Computed values

Q: What does EAM (force field) give for Pd5Au7 (C2/m)?
A: The shear modulus (Hill average) is 35.14 GPa, the Young's modulus (Hill average) is 98.79 GPa, the Poisson's ratio (Hill average) is 0.406, the longitudinal speed of sound in a polycrystal is 3.666 km/s, the transverse speed of sound in a polycrystal is 1.461 km/s and the elastic Debye temperature is 195.3 K.

Task: estimate the MACE-MPA-0 (machine-learned potential) result for TlSbO4 (Cmmm).
Answer: shear modulus (Hill average) 49.37 GPa, Young's modulus (Hill average) 130.0 GPa, Poisson's ratio (Hill average) 0.316, longitudinal speed of sound in a polycrystal 4.855 km/s, transverse speed of sound in a polycrystal 2.516 km/s and elastic Debye temperature 349.2 K

Task: estimate the MACE-MPA-0 (machine-learned potential) result for Ti4SiBi2 (I4/mcm).
Answer: shear modulus (Hill average) 54.24 GPa, Young's modulus (Hill average) 137.0 GPa, elastic constant C11 165.3 GPa, elastic constant C12 49.77 GPa, elastic constant C13 61.20 GPa and elastic constant C33 197.4 GPa

Task: estimate the PET-OMat-S (machine-learned potential) result for Mo7WCr (Fmm2).
Answer: shear modulus (Hill average) 112.0 GPa, Young's modulus (Hill average) 292.2 GPa, highest zone-centre vibration of the computed cell 265.0 cm⁻¹, energy of mixing from Mo8Cr and W8Cr in the I4/mmm structure -2.963 meV/atom, Poisson's ratio (Hill average) 0.305 and longitudinal speed of sound in a polycrystal 6.055 km/s

Task: estimate the PET-MAD-S 1.6 (machine-learned potential) result for Hf8InGaAl2N4 (Imm2).
Answer: shear modulus (Hill average) 104.8 GPa, Young's modulus (Hill average) 251.6 GPa, highest zone-centre vibration of the computed cell 556.7 cm⁻¹, energy of mixing from Hf4GaAlN2 and Hf4InAlN2 in the P-6m2 structure 6.592 meV/atom, Poisson's ratio (Hill average) 0.201 and longitudinal speed of sound in a polycrystal 4.996 km/s

Q: What does SevenNet-l3i5 (machine-learned potential) give for Y6MgZn3Ga2 (Cm)?
A: The shear modulus (Hill average) is 20.97 GPa, the Young's modulus (Hill average) is 56.37 GPa, the highest zone-centre vibration of the computed cell is 204.9 cm⁻¹, the energy of mixing from Y3Zn2Ga and Y3Mg2Ga in the P-3m1 structure is -3.286 meV/atom, the Poisson's ratio (Hill average) is 0.344 and the longitudinal speed of sound in a polycrystal is 4.099 km/s.

Task: estimate the PET-OMat-S (machine-learned potential) result for Y4Pd2Ag (R-3m).
Answer: shear modulus (Hill average) 19.34 GPa, Young's modulus (Hill average) 52.90 GPa, elastic constant C11 89.94 GPa, elastic constant C12 59.26 GPa, elastic constant C13 53.45 GPa and elastic constant C33 88.49 GPa

Task: estimate the PET-OMat-S (machine-learned potential) result for BaSrCoVO6 (F-43m).
Answer: shear modulus (Hill average) 87.12 GPa, Young's modulus (Hill average) 201.5 GPa, highest zone-centre vibration of the computed cell 659.0 cm⁻¹, Poisson's ratio (Hill average) 0.156, longitudinal speed of sound in a polycrystal 5.969 km/s and transverse speed of sound in a polycrystal 3.809 km/s